Computed values

trigonal Mo2CH (P-3m1, #164) / r²SCAN / crystal density: 8.79 g/cm³ / E_compound − E_competing phases: 199 meV per atom / cohesive energy: 5.25 eV per atom / total DOS at the Fermi energy: 0.55 per eV per atom
tetragonal Ge2 Hg1 In2 Mg2 P8 Sn1 (P-4, #81) / r²SCAN / crystal density: 4.32 g/cm³ / E_compound − E_competing phases: 31 meV per atom / cohesive energy: 3.22 eV per atom
orthorhombic Mg2 Nb11 Sb3 (Pmm2, #25) / r2SCAN+rVV10 / crystal density: 8.10 g/cm³ / E_compound − E_competing phases: 163 meV per atom / cohesive energy: 5.53 eV per atom / total DOS at the Fermi energy: 0.96 per eV per atom
chalcopyrite AgAlS2 / r²SCAN / crystal density: 3.89 g/cm³ / E_compound − E_competing phases: -79 meV per atom / cohesive energy: 4.01 eV per atom; vs experimental value: density = 3.94 g/cm³ (chalcopyrite)
cubic Al12 Li4 Mg1 Zn12 (I-43m, #217) / r²SCAN / crystal density: 4.34 g/cm³ / cohesive energy: 2.48 eV per atom / total DOS at the Fermi energy: 0.195 per eV per atom
BaSrPb (Pnma) / r²SCAN / crystal density: 5.64 g/cm³ / E_compound − E_competing phases: -21 meV per atom / cohesive energy: 2.97 eV per atom
tetragonal Ge2 Mn2 Th1 (I4/mmm, #139) / r²SCAN / crystal density: 8.57 g/cm³ / E_compound − E_competing phases: -125 meV per atom / cohesive energy: 4.63 eV per atom / total DOS at the Fermi energy: 0.26 per eV per atom
tetragonal Cu2 Li1 Ta1 Te4 (P-42m, #111) / r2SCAN+rVV10 / crystal density: 6.11 g/cm³ / E_compound − E_competing phases: 34 meV per atom / cohesive energy: 3.97 eV per atom
Li5Ti8O16 (R-3m) / r²SCAN / crystal density: 3.81 g/cm³ / E_compound − E_competing phases: 25 meV per atom / cohesive energy: 6.14 eV per atom / total DOS at the Fermi energy: 0.29 per eV per atom
trigonal ordered ZnGa0.25Al1.75 (P3m1, #156) / r²SCAN / crystal density: 4.61 g/cm³ / E_compound − E_competing phases: 38 meV per atom / cohesive energy: 2.79 eV per atom / total DOS at the Fermi energy: 0.33 per eV per atom
hexagonal C1 Cd1 N2 (P63/mmc, #194) / r2SCAN+D4 / crystal density: 4.85 g/cm³ / E_compound − E_competing phases: 6 meV per atom
VGa3Sb4 (P-43m) / r2SCAN+rVV10 / crystal density: 5.38 g/cm³ / E_compound − E_competing phases: 181 meV per atom / cohesive energy: 3.19 eV per atom
cubic Co1 Ge1 Mn1 Ti1 (F-43m, #216) / r²SCAN / crystal density: 8.11 g/cm³ / cohesive energy: 4.45 eV per atom
orthorhombic La1 Na1 Sn1 Te3 (Imm2, #44) / r2SCAN+rVV10 / crystal density: 5.47 g/cm³ / E_compound − E_competing phases: 26 meV per atom / cohesive energy: 3.89 eV per atom
NiAlO2 (R-3m), no spin / r2SCAN+U / crystal density: 5.10 g/cm³ / total DOS at the Fermi energy: 0.122 per eV per atom
cubic Hf3 O8 Si1 (P-43m, #215) / r²SCAN / crystal density: 9.20 g/cm³ / E_compound − E_competing phases: 69 meV per atom / cohesive energy: 7.43 eV per atom
trigonal As1 Ge1 H1 (P3m1, #156) / r2SCAN+rVV10 / crystal density: 4.07 g/cm³ / E_compound − E_competing phases: 105 meV per atom / cohesive energy: 3.09 eV per atom
trigonal In1 Sc5 Se12 Sn3 (P3m1, #156) / r2SCAN+rVV10 / crystal density: 5.15 g/cm³ / E_compound − E_competing phases: 90 meV per atom / cohesive energy: 4.47 eV per atom
orthorhombic O5 Sb2 Si1 (Cmc21, #36) / r²SCAN / crystal density: 5.35 g/cm³ / E_compound − E_competing phases: 60 meV per atom / cohesive energy: 4.95 eV per atom
orthorhombic Ba4 Cs1 Nb3 O18 Sr1 Ta3 (Pmm2, #25) / r²SCAN / crystal density: 7.61 g/cm³ / E_compound − E_competing phases: 41 meV per atom / cohesive energy: 6.57 eV per atom / total DOS at the Fermi energy: 0.26 per eV per atom
orthorhombic Ge1 Os2 Si2 (Pbcn, #60) / r²SCAN / crystal density: 11.69 g/cm³ / E_compound − E_competing phases: -13 meV per atom / cohesive energy: 6.22 eV per atom
Zn2GeO4 (I-42d) / r²SCAN / crystal density: 5.27 g/cm³ / E_compound − E_competing phases: 17 meV per atom / cohesive energy: 4.33 eV per atom; vs experimental value: Zn2GeO4 (hexagonal, R-3): density = 4.82 g/cm³
cubic Ca1 Ga3 Ni1 (Pm-3m, #221) / r²SCAN / crystal density: 5.39 g/cm³ / E_compound − E_competing phases: 207 meV per atom / cohesive energy: 3.38 eV per atom / total DOS at the Fermi energy: 0.28 per eV per atom
monoclinic O4 Se1 Te1 (P21, #4) / r2SCAN+rVV10 / crystal density: 5.32 g/cm³ / E_compound − E_competing phases: 17 meV per atom / cohesive energy: 3.70 eV per atom; vs experimental value: O4 Se1 Te1 (Cc): density = 4.927 g/cm³ (X-ray diffraction)
triclinic Ca3 F4 S8 Sb4 Sr1 (P1, #1) / r2SCAN+rVV10 / crystal density: 3.99 g/cm³ / E_compound − E_competing phases: 1 meV per atom / cohesive energy: 4.36 eV per atom
Sr3NdGe4O12 (P4/mmm) / r2SCAN+rVV10 / crystal density: 6.53 g/cm³ / E_compound − E_competing phases: 73 meV per atom / total DOS at the Fermi energy: 0.04 per eV per atom
monoclinic Cu2 Sb2 Se3 (P21/m, #11) / r2SCAN+rVV10 / crystal density: 5.85 g/cm³ / cohesive energy: 3.32 eV per atom / total DOS at the Fermi energy: 0.133 per eV per atom
GaVO4 (Cc) / r²SCAN / crystal density: 3.20 g/cm³ / E_compound − E_competing phases: 30 meV per atom / cohesive energy: 5.45 eV per atom
hexagonal ordered Ta0.25Nb0.75S2 (P-6m2, #187) / vdW-DF-cx / crystal density: 5.16 g/cm³ / E_compound − E_competing phases: 17 meV per atom / total DOS at the Fermi energy: 0.91 per eV per atom
tetragonal Cu4 K2 O3 (I4/mmm, #139) / r2SCAN+U / crystal density: 4.16 g/cm³ / E_compound − E_competing phases: 66 meV per atom
Y2Be3B6O15 (Cc) / r2SCAN+rVV10 / crystal density: 4.06 g/cm³ / E_compound − E_competing phases: 50 meV per atom / cohesive energy: 6.86 eV per atom
monoclinic N3 Sc3 Ti1 (Cm, #8) / r²SCAN / crystal density: 4.22 g/cm³ / E_compound − E_competing phases: 57 meV per atom / total DOS at the Fermi energy: 0.42 per eV per atom